Computed values

| Crystal | Symmetry | Case | Method | Remark | Result |
|---|---|---|---|---|---|
| C$_{2}$Cl$_{4}$N$_{3}$P | Cmcm | (001)-plane biaxial strain: -0.5% | rVV10 | - | hole mass (harmonic mean over directions) 1.619 m_e; energy relative to the unstrained cell 0.134 meV/atom; mean in-plane stress, positive in tension -0.229 GPa |
| C$_{18}$H$_{16}$Cl$_{2}$N$_{4}$Pd | P$\bar{1}$ | external pressure of 2 GPa | r2SCAN | doubtful | hole mass (harmonic mean over directions) 5.085 m_e |